Compound; Space group; Theory; Modulus of elasticity in shear [GPa]; Modulus of elasticity in tension [GPa]
Mg3(BO3)(OH)2F; P21/m, No. 11; r2SCAN+rVV10; 66; 168
CuMnO2; C2/m, No. 12; r2SCAN+U; 44; 117
Mg2Si5N8; Cc; r²SCAN; 112; 274
Sc2Se2S; C2/m, No. 12; r2SCAN+rVV10; 40; 98
Rb2Pb2Te3; C2/c, No. 15; r2SCAN+rVV10; 9; 23
MgMn2S4; I41/amd, No. 141; r²SCAN; 24; 65
NaBaAs; P-62m, No. 189; r²SCAN; 23; 55
Bi2GeO5; Cmc21, No. 36; r2SCAN+rVV10; 47; 117
Cu11V6O26; P-1, No. 2; r2SCAN+U; 43; 110
Ho6NiSe5; C2/m; r²SCAN; 47; 114
MgTi4N5; Immm; r²SCAN; 201; 483
BaCaGe; Pnma, No. 62; r²SCAN; 20; 49
MgBeTe2; I-42d, No. 122; r2SCAN+U; 23; 60
Cs2PaF7; C2/c, No. 15; r²SCAN; 14; 36
Pd2AuCd8; Immm, No. 71; r²SCAN; 22; 62
K2Cd3SnAs4; Cm, No. 8; r2SCAN+rVV10; 20.9; 52
CsPt2S3; R-3m, No. 166; r²SCAN; 16; 43
Y2O2Se (yttrium oxyselenide); P-3m1, No. 164; r²SCAN; 68; 170
Mg2P2Se6; R-3; r2SCAN+rVV10; 18; 45
CaY2Te4; P2/m; r2SCAN+rVV10; 25; 60
Ca4Mg3H14; P-62m, No. 189; r²SCAN; 35; 85
AgZn2GaS4; I-42m, No. 121; r²SCAN; 28; 75
Cu2SiSe3; Cc; r2SCAN+rVV10; 32; 83
TiCoBi; F-43m, No. 216; GGA-PBEsol; 60; 158